Formula & Space group & Functional & avg. distance from Zr to its 10 NNs [Å] & avg. distance from Hf to its 10 NNs [Å] \\
\hline
HfZrTi2Si8 & Cm & PBEsol & 2.769 & 2.767 \\